First-principles data

Compound, Symmetry, Functional, E_form [eV/atom]
AgAtCl5, "P-1, no. 2", r2SCAN+rVV10, -0.49